Simulation summary

Task: estimate the HSE06 hybrid DFT result for the Hf–F complex (Hf_{Al}–F_{O}) in theta-Al2O3 (charge -1, spin 1/2, on the O site with 3 Al at a mean 1.83 Å and the Al site with 6 O at a mean 1.93 Å, about C1 symmetry, nucleus: Al with 3 O at 1.80 to 1.89 Å, 2.8 Å from the atom with the most spin) (remark: the isotropic part lacks core polarization).
Answer: isotropic hyperfine parameter a for ²⁷Al 12.8 MHz and axial part b of the aluminum-27 hyperfine interaction (A∥ = A_iso + 2b) 11.9 MHz

Task: estimate the HSE06 hybrid DFT result for Ga on Al's site next to S on N's site in wurtzite AlN (P63mc) (charge 0, spin 1/2, about Cs symmetry, nucleus: Al with 4 N at 1.86 to 1.91 Å, 3.31 Å from the atom with the most spin) (remark: the isotropic part lacks core polarization).
Answer: isotropic hyperfine parameter a for ²⁷Al 37.2 MHz and axial part b of the aluminum-27 hyperfine interaction (A∥ = A_iso + 2b) 1.68 MHz